First-principles data

Task: estimate the DFT-HSE06 result for a (110)-oriented surface of AlMoTi2 (P4/mmm, #123) (13.7 Å slab).
Answer: density of states N(E) averaged over approximately E_F ± 0.2 eV 0.651 states/eV per atom

Q: What does MACE-MPA-0 (machine-learned potential) give for AuPdSc2 (P4/mmm, #123) (remark: without LO-TO splitting)?
A: The highest phonon wavenumber at q = 0 (without LO–TO splitting) is 192 cm^-1.